DFT results

EAM (force field) run on Au7Al3 intermetallic (C2/m, #12) (remark: doubtful: it relaxed to a cell whose proportions differ from the given one's by over 8%) finished: Hill shear modulus = 25.49 GPa, isotropic Young's modulus in the Voigt–Reuss–Hill (VRH) scheme = 71.74 GPa, Poisson's ratio νH in the Hill approximation = 0.407, longitudinal sound speed in the polycrystalline material = 3.378 km s⁻¹, polycrystalline transverse sound velocity = 1.336 km s⁻¹, Debye temperature ΘD from the average sound velocity = 175.4 K
MACE-MPA-0 (machine-learned potential) run on chromium silicide (Cr7Si) (Pm-3, #200) finished: Hill shear modulus = 122.5 GPa, isotropic Young's modulus in the Voigt–Reuss–Hill (VRH) scheme = 314.7 GPa, c11 = 421.4 GPa, c12 = 153.2 GPa, c44 = 115.4 GPa, Poisson's ratio νH in the Hill approximation = 0.284
MACE-MPA-0 (machine-learned potential) run on CuCd2InS4 (Cm) finished: Hill shear modulus = 18.04 GPa, isotropic Young's modulus in the Voigt–Reuss–Hill (VRH) scheme = 48.52 GPa, Poisson's ratio νH in the Hill approximation = 0.345, longitudinal sound speed in the polycrystalline material = 4.077 km s⁻¹, polycrystalline transverse sound velocity = 1.983 km s⁻¹, Debye temperature ΘD from the average sound velocity = 229.8 K
SevenNet-l3i5 (machine-learned potential) run on ZrTe3Se (Ama2, #40) finished: Hill shear modulus = 12.07 GPa, isotropic Young's modulus in the Voigt–Reuss–Hill (VRH) scheme = 29.77 GPa, Poisson's ratio νH in the Hill approximation = 0.234, longitudinal sound speed in the polycrystalline material = 2.427 km s⁻¹, polycrystalline transverse sound velocity = 1.431 km s⁻¹, Debye temperature ΘD from the average sound velocity = 150.0 K